HSE06 run on rutile-type WO₂ (remark: doubtful: it includes the strain energy of another functional's geometry) finished: ΔHf = -1.80 eV/atom; vs measured: WO2 (P21/c): formation enthalpy -570 kJ/mol (298 K)
mBJ run on rhodochrosite (MnCO₃) (R3̄c), uniaxial [0001] strain of -2% finished: net spin moment = 0.00 μ_B/atom